Simulation summary

formula  case  theory  remark  result
Mo(110) with no preadsorbed species  band of the C-H stretch of CH bonded to two C and Mo (one mode per cell) at the reacting site before the step C5H5* + H* → CpH (earlier: CpH dissociates at a bond to H), slab model with a cell area of 1.1 nm²  PBEsol  not checked against measurements  absolute IR intensity A per cell (E-field perpendicular to the surface) 0.0 km/mol
SiO2(101) (α-cristobalite, 4.9 single silanols/nm²)  band of the bend of OH bonded to Hf and Si (one mode per cell) at the reacting site before the step O-HfI3* + H2S → O-HfI2(SH)* + HI (earlier: HfI4 binds at O-H and loses I as HI), slab model with a cell area of 1.6 nm²  r2SCAN+rVV10  not checked against measurements  absolute IR intensity A per cell (E-field perpendicular to the surface) 100 km/mol
(0001) face of beta-Si3N4 carrying 6.0 NH2 sites and 6.0 NH sites per nm²  band of the antisymmetric N-H stretch of weakly hydrogen-bonded NH2 bonded to Si (one mode per cell) at the reacting site before the step N-H* + SiHCl3 → N-SiHCl2* + HCl, slab model with a cell area of 1.5 nm²  r2SCAN+rVV10  not checked against measurements  absolute IR intensity A per cell (E-field perpendicular to the surface) 3.7 km/mol
Si(100)-(2×1), with one H on each dimer atom  band of the bend of CH bonded to two C and Ru (the 4th highest in wavenumber of 5 such; 4 modes per cell) at the reacting site after the step Si-H* + Ru(EtCp)(dmpd) → Si-Ru(EtCp)* + Hdmpd (dmpd = 2,4-dimethylpentadienyl), 1.2 nm² cell  rev-vdW-DF2  not checked against measurements; the product may have lower forms  absolute IR intensity A per cell (E-field perpendicular to the surface) 3.4 km/mol
hydroxylated alpha-Al2O3 (0001) carrying 15.3 × 10¹⁴ bridging OH/cm²  band of the skeletal bend at CH bonded to two C (mixed with the skeletal bend at C bonded to two C and Si; the 4th highest in wavenumber of 4 such; one mode per cell) at the reacting site after the step O-H* + SiPh(OMe)3 → O-SiPh(OMe)2* + MeOH, slab model with a cell area of 1.4 nm²  PBEsol  not checked against measurements; the product may have lower forms; rough, from few k-points  total in-plane IR intensity per cell (both components added) 0.2 km/mol
a-InGaZnO4 with 6.9 surface OH sites per nm²  band of the twist of CH2 bonded to C and N (mixed with the rock of CH3 bonded to C; the lower in wavenumber of 2 such; one mode per cell) at the reacting site before the step O-SiH2(NEt2)* + H2O → O-SiH2(OH)* + HNEt2 (earlier: SiH2(NEt2)2 binds at O-H and loses NEt2 as HNEt2), slab model with a cell area of 1.2 nm²  rev-vdW-DF2  not checked against measurements; one small patch, and a learned potential made the glass  absolute IR intensity A per cell (E-field perpendicular to the surface) 3.1 km/mol
(2×1)-reconstructed Ge(100) surface with each dimer capped by one OH and one H and all OH on the same side of the row  band of the antisymmetric deformation of CH3 bonded to C (mixed with the scissor of CH2 bonded to C and N; 6 modes per cell) at the reacting site after the step O-H* + Hf(NEtMe)4 → O-Hf(NEtMe)3* + HNEtMe, slab model with a cell area of 1.3 nm²  rev-vdW-DF2  not checked against measurements; the product may have lower forms  absolute IR intensity A per cell (E-field perpendicular to the surface) 7.0 km/mol
Rh(111) with no preadsorbed species  band of the bend of CH bonded to two C and Co (mixed with the C-C stretch of CH bonded to two C and Co; the 4th highest in wavenumber of 6 such; 2 modes per cell) at the reacting site after the step CoCp(CO)2 → Co(C5H5)(CO)* + CO*, slab model with a cell area of 1.0 nm²  PBEsol  not checked against measurements; the product may have lower forms  absolute IR intensity A per cell (E-field perpendicular to the surface) 0.6 km/mol
hydroxylated (-111) surface of monoclinic HfO2 with 2.3 terminal OH/nm² and 2.3 bridging OH/nm²  band of the O-H stretch of weakly hydrogen-bonded OH bonded to Hf (one mode per cell) at the reacting site after the step O-H* + RuCp2 → O-Ru(C5H5)* + CpH, slab model with a cell area of 1.3 nm²  PBEsol  not checked against measurements; the product may have lower forms  absolute IR intensity A per cell (E-field perpendicular to the surface) 13 km/mol